{"formula": "first transition state in the aqueous cleavage of the Ga-O bond of Ga(OH)2(H2O)-OGa(OH)2(H2O) (a cluster model of Ga2O3) by acetic acid", "case": "3 further explicit waters, etchant at 1 mol/L, a path on which the metal first binds the new group; at this point: Ga-O forms and H transfer", "xc": "B3LYP-D4/C-PCM", "r(Ga–O_leaving) [Å]": 1.905, "imaginary frequency magnitude [cm⁻¹]": 64, "length of the forming Ga–O bond [Å]": 2.790, "entering group–reaction centre–leaving group angle [degrees]": 69}
{"formula": "Si2N2O", "sg": "Cmc21", "case": "Fe on Si's site, charge -2, spin 2, about C1 symmetry, nucleus: Si with 1 O at 1.56 Å and 3 N at 1.74 to 1.75 Å, 3.13 Å from the atom with the most spin", "xc": "PBEsol on HSE06 geometries", "N↑ − N↓ in the atom's Voronoi cell [electrons]": 0.016}
{"formula": "amorphous InGaZnO4 quenched at 3 K/ps", "case": "O atom (bonded to 1 In, 1 Ga and 1 Zn; 2.85 Å from the defect) at an O vacancy (charge +2; the missing O was bonded to 1 In, 1 Ga and 2 Zn; nearest metals Ga at 1.9 Å, In at 2.1 Å, Zn at 2.5 Å, Zn at 2.5 Å and In at 3.7 Å)", "xc": "r2SCAN", "remark": "such values missed their lab check; a learned potential made the glass", "¹⁷O C_Q [MHz]": 4.95, "η (EFG)": 0.50}
{"formula": "O vacancy near the amorphous-Al2O3/bixbyite-In2O3(001) interface", "case": "0.1 Å into the bixbyite In2O3 from interface 2, total charge 0, reaction: the O vacancy + H2 → 2 H on its cations", "xc": "HISS", "remark": "one path at one site in one model; may include a change elsewhere in the stack; more than one step, with one saddle converged; not checked against measurements", "ΔE_TS vs. neutral site + H2(g) [eV]": 2.31}
{"formula": "two-atom system of uncharged Pd and Sn in free space", "case": "lowest electronic state found, classical scattering by the repulsive part of the potential, Sn striking Pd at rest, by laboratory energy", "xc": "scalar-relativistic r²SCAN", "remark": "not checked against measurements", "nuclear stopping cross-section S_n(E) at E = 212 eV [eV Å²]": 560, "nuclear stopping cross-section S_n(E) at E = 635 eV [eV Å²]": 1100, "nuclear stopping cross-section S_n(E) at E = 2115 eV [eV Å²]": 2040, "nuclear stopping cross-section S_n(E) at E = 6346 eV [eV Å²]": 3360}
{"formula": "CH2NC on the Ru/Si-terminated CsCl-type RuSi(110) surface", "xc": "rev-vdW-DF2", "remark": "this method missed its lab check", "formation energy w.r.t. CH4(g) + NH3(g) + H2(g) [eV]": 3.54}
{"formula": "a-SiO2 with a surface OH coverage of 4.1 per nm²", "case": "reaction [C2H3O2]* + HfCl4 → Cl* + [C2H3O2]HfCl3 at a full inhibitor layer of acetic acid (bound by AcOH + OH* → C2H3O2* + H2O; 3.4 per nm²), 1.45 nm² cell", "xc": "HSE06-D3(BJ)//r²SCAN+rVV10", "remark": "not checked against measurements; an unconfirmed saddle; one patch of a glass that a learned potential made; the slab has a lower form", "transition-state energy relative to the separated reactants [eV]": -0.05, "E_a from the adsorbed state [eV]": 1.33}
{"formula": "the gas-phase addition OsO4 + HCl → OsO3(OH)Cl", "xc": "ωB97X-D3(BJ)", "net charge on the Os atom in reactant 1 by Hirshfeld partitioning [e]": 0.97, "d(H–Cl) of the reacting bond in the second reactant [Å]": 1.28, "MBO of the reacting H–Cl bond in reactant 2": 0.99}
{"formula": "Ge3 Ir1 La1", "sg": "I4mm", "case": "r2SCAN structure", "xc": "LAK + Boltzmann transport with a constant mean free path", "remark": "not checked against measurements", "orbital MR (B ⊥ I, Bλ = 100 T nm, three-axis average) [%]": 0.72, "orbital MR (B ⊥ I, Bλ = 1000 T nm, three-axis average) [%]": 28, "orbital LMR at B × MFP = 100 T nm (mean of three axes) [%]": 0.34, "orbital LMR at B × MFP = 1000 T nm (mean of three axes) [%]": 11}
{"formula": "amorphous Ga-Zn mixed oxide with a molar Ga-to-Zn ratio of 1:1", "case": "Ga atom (bonded to 4 O at 1.81 to 1.88 Å), defect-free, quenched sample 2", "xc": "r2SCAN", "remark": "such values missed their lab check; a learned potential made the glass", "gallium-71 quadrupolar coupling C_Q [MHz]": 14.5, "η (EFG)": 0.64}
{"formula": "Ge:P (Fd-3m, [P] = 3.4×10²⁰ cm⁻³, 0.781% of Ge sites)", "case": "periodic array of neutral dopants, at the undoped r2SCAN lattice, no spin-orbit coupling, conduction band edge taken at L", "xc": "LAK on r²SCAN geometries", "remark": "the same calculation in HSE06 missed its lab check; the mass is rough, as the band is strongly mixed; the sampled k-points may miss some valleys", "optical effective mass of electrons m*_opt [m_0]": 0.168, "ħω_p [eV]": 1.68}
{"formula": "the reaction CH2CHO* → CH2CO* + H* on Cu(111)", "xc": "rev-vdW-DF2", "C-H bond length in the transition state (breaking bond) [Å]": 1.84, "imaginary frequency of the transition state (magnitude, rigid slab) [cm⁻¹]": 590, "transition-state net Bader charge of the adsorbate [e]": -0.36, "E_ZPE(TS) − E_ZPE(IS) [eV]": -0.21}